Calculated properties

- C2H8FN4O4P in Cc, no. 9: PET-MAD-S 1.6+D3(BJ) (machine-learned potential) (remark: without LO-TO splitting) highest zone-center phonon 3575 cm-1
- Pd2CuPb in Pmmn, no. 59: LDA (VWN) computed band gap 0.00 eV
- Zr2Hf2PtSe10 in P3m1: r²SCAN+rVV10 computed smallest direct gap 1.122 eV
- Rb2MnFeC6N6 in Fm-3m, +1% uniaxial strain along [111], other dimensions held: r2SCAN meta-GGA magnetic moment 0.06 μB/atom
- Sc2CrNi9 in P4/mmm, no. 123, +1% uniaxial strain along [001]: GGA-PBEsol density of states within about 0.4 eV of the Fermi level 0.859 states/eV per atom, spin polarisation near the Fermi level 30.12 %, largest spin moment on one atom 1.161 μB, energy relative to the unstrained cell 0.544 meV/atom, uniaxial stress, positive in tension 1.691 GPa
- BaAg2SiS3Se in P21: GGA-PBEsol formation energy -0.89 eV/atom
- Al3N2P in Cmc2_1, no. 36, on the lattice of Ga3N2P: GGA-PBEsol computed band gap 2.61 eV
- AgZnBi in C2/m, no. 12: HISS computed band gap 0.00 eV
- barium squarate (BaC4O4) in I4_1/amd, no. 141: GGA-PBEsol (remark: doubtful) hole mass (harmonic mean over directions) 2.403 m_e
- HfZnGa in P6_3/mmc, no. 194: r2SCAN meta-GGA density 10.47 g/cm³, mean distance to the nearest neighbour 2.610 Å, lattice constant a 4.248 Å, lattice constant c 6.364 Å, mean distance from the Hf site to its 14 nearest neighbours 2.960 Å
- BeCdHgSe3 in P3m1, +0.5% biaxial strain in the (0001) plane: PET-OMat-S (machine-learned potential) volume 26.0 Å³/atom
- Ti5MoRh4 in P4/mmm, no. 123: GGA-PBEsol volume 14.6 Å³/atom
- CaCu2O3 in Pmmn, no. 59, -3% uniaxial strain along [100]: LAK density of states within about 0.4 eV of the Fermi level 0.285 states/eV per atom
- SrBa2YTe4 in P2/m, no. 10, on the lattice of SrCa2YTe4: r2SCAN meta-GGA mean distance to the nearest neighbour 3.119 Å, mean distance from the Ba site to its 6 nearest neighbours 3.300 Å
- Zr4Co3NiSi4 in Pm: OFR2 density of states within about 0.4 eV of the Fermi level 0.686 states/eV per atom
- Mn2RhSe4 in C2/m, no. 12, spins up-up-down: r2SCAN meta-GGA computed band gap 0.00 eV
- CaYPTe in R3m, no. 160, on the lattice of CaLaPTe: GGA-PBEsol bulk modulus 40 GPa
- Al3NiRu in P3m1, no. 156: HSE06 hybrid DFT elastic constant C33 294.4 GPa, elastic constant C44 60.33 GPa, Poisson's ratio (Hill average) 0.309, longitudinal speed of sound in a polycrystal 6.513 km/s, transverse speed of sound in a polycrystal 3.427 km/s, elastic Debye temperature 468.1 K
- W2Mo8AlNi in P-1, no. 2: HISS+SOC density of states within about 0.4 eV of the Fermi level 0.522 states/eV per atom
- TbPdC2 in Amm2, no. 38: PBEsol+SOC magnetic moment 1.43 μB/atom
- HfVAg in P4/nmm: r²SCAN+SOC volume 17.3 Å³/atom
- strontium pyrotantalate (Sr2Ta2O7) in Cmc2_1, no. 36: GGA-PBEsol electron effective mass 0.68 m_e
- PdS5 in C2/m, no. 12: WC computed smallest direct gap 0.625 eV
- Mn2Ge in P6_3/mmc, no. 194, spins ferromagnetic: RPA@PBEsol (remark: doubtful: it includes the strain energy of another functional's geometry) formation energy -0.05 eV/atom
- Sc2CuGe3 in P-6m2, no. 187: HSE06 hybrid DFT lowest optical phonon at the zone centre (negative if imaginary) 57.40 cm⁻¹
- titanium dichloride (TiCl2) in Fmm2, no. 42, +1% biaxial strain in the (010) plane, other dimensions held: HSE06+D3 (remark: doubtful) electron effective mass 1.07 m_e
- Ta3W5 in R32: TM reflectance at 589 nm 62.60 %, refractive index at 589 nm 3.742, extinction coefficient at 589 nm 4.188, refractive index at 193 nm 2.031, extinction coefficient at 193 nm 2.848
- K5FeO4 in Pmmn, no. 59: r2SCAN meta-GGA magnetic moment 0.50 μB/atom
- bcc iron, spins up-up-down: r2SCAN meta-GGA (remark: doubtful) energy relative to the parallel start 221.2 meV per Fe atom
- Cu2MoCl6 in R3, no. 146: PBEsol+DMFT computed band gap 0.00 eV
- Ba3Ge4 in Immm, no. 71, at 3 GPa: r2SCAN meta-GGA lattice constant a 4.191 Å, lattice constant b 4.962 Å, lattice constant c 19.23 Å, density 5.836 g/cm³, mean distance to the nearest neighbour 2.899 Å, shortest distance from Ge to its first shell of neighbours 2.519 Å
- Sc2NiGa in P4/mmm, no. 123: MACE-MPA-0 (machine-learned potential) formation energy -0.56 eV/atom